Calculated properties

Q: What does r²SCAN ΔSCF on HSE06 geometries give for a Si atom (bonded to 4 O at 1.61 to 1.62 Å; 4.9 Å into the amorphous SiO2 from the interface) in a stack of SiO2 on Si(111) (model 2) (remark: atoms' shifts narrowly missed their lab check; one small model of the interface; the frozen core made Si's shifts 12% too large in test molecules; includes this model's interface dipole)?
A: The Si 2p binding energy shift relative to the average inside the Si layer is 3.97 eV.